Simulation summary

## SiFe2Al [#225]
PET-OMat-S (machine-learned potential) results
shear modulus (Hill average): 113.3 GPa
Young's modulus (Hill average): 287.3 GPa
elastic constant C11: 366.2 GPa
elastic constant C12: 106.3 GPa
elastic constant C13: 144.4 GPa
elastic constant C33: 329.7 GPa

## TaNbC2 [#44]
PET-OMAD-S (machine-learned potential) results
shear modulus (Hill average): 118.3 GPa
Young's modulus (Hill average): 308.8 GPa
Poisson's ratio (Hill average): 0.305
longitudinal speed of sound in a polycrystal: 6.212 km/s
transverse speed of sound in a polycrystal: 3.291 km/s
elastic Debye temperature: 487.7 K

## BaSrHf2O6 [#225]
PET-OMat-S (machine-learned potential) results
shear modulus (Hill average): 99.42 GPa
Young's modulus (Hill average): 247.1 GPa
elastic constant C11: 321.2 GPa
elastic constant C12: 79.64 GPa
elastic constant C44: 87.26 GPa
Poisson's ratio (Hill average): 0.243

## Cu
GFN1-xTB (tight binding) results
shear modulus (Hill average): 16.70 GPa
Young's modulus (Hill average): 46.51 GPa
elastic constant C11: 85.61 GPa
elastic constant C12: 65.52 GPa
elastic constant C44: 23.47 GPa
Poisson's ratio (Hill average): 0.393
experiment: shear modulus = 45.5 GPa (polycrystal, 293 K), Young's modulus = 129.8 GPa (fcc), C11 = 176.2 GPa (fcc), C12 = 122 GPa (cubic, 298 K), C44 = 75 GPa (single crystal, 300 K), Poisson's ratio = 0.36 (>99.95% purity)

## Co2Pt2SiGe [P3m1]
PET-OMat-S (machine-learned potential) results
shear modulus (Hill average): 51.85 GPa
Young's modulus (Hill average): 140.1 GPa
elastic constant C11: 261.9 GPa
elastic constant C12: 150.6 GPa
elastic constant C13: 125.5 GPa
elastic constant C33: 158.2 GPa

## Li3VS4 [P-43m]
BLYP results
shear modulus (Hill average): 6.37 GPa
Young's modulus (Hill average): 15.93 GPa
elastic constant C11: 27.99 GPa
elastic constant C12: 1.94 GPa
elastic constant C44: 3.77 GPa

## L10 PtZn [P4/mmm]
PET-OMAD-S (machine-learned potential) results
shear modulus (Hill average): 67.16 GPa
Young's modulus (Hill average): 179.9 GPa
elastic constant C11: 301.7 GPa
elastic constant C12: 113.5 GPa
elastic constant C13: 155.9 GPa
elastic constant C33: 230.6 GPa

## HfCo3C2 [#191]
MACE-MPA-0 (machine-learned potential) results
shear modulus (Hill average): 168.6 GPa
Young's modulus (Hill average): 429.4 GPa
elastic constant C11: 540.6 GPa
elastic constant C12: 257.9 GPa
elastic constant C13: 199.4 GPa
elastic constant C33: 469.9 GPa

## B5P4Sb [#44]
PET-MAD-S 1.6 (machine-learned potential) results
shear modulus (Hill average): 139.0 GPa
Young's modulus (Hill average): 322.9 GPa
Poisson's ratio (Hill average): 0.162
Vickers hardness (empirical estimate): 20.99 GPa
longitudinal speed of sound in a polycrystal: 9.398 km/s
transverse speed of sound in a polycrystal: 5.970 km/s

## InAl2AsSb2 [#8], at the lattice parameters of GaAl2AsSb2
PBEsol results
shear modulus (Hill average): 28.08 GPa
Young's modulus (Hill average): 74.53 GPa
Poisson's ratio (Hill average): 0.327
longitudinal speed of sound in a polycrystal: 4.655 km/s
transverse speed of sound in a polycrystal: 2.360 km/s

## Mg2PCl [P3m1]
PBE results
shear modulus (Hill average): 14.69 GPa
Young's modulus (Hill average): 40.05 GPa
elastic constant C11: 88.63 GPa
elastic constant C12: 35.87 GPa
elastic constant C13: 22.95 GPa

## fluorite-type NiSi2
MACE-MPA-0 (machine-learned potential) results
shear modulus (Hill average): 49.87 GPa
Young's modulus (Hill average): 135.8 GPa
elastic constant C11: 219.6 GPa
elastic constant C12: 135.8 GPa
elastic constant C44: 56.00 GPa
Poisson's ratio (Hill average): 0.362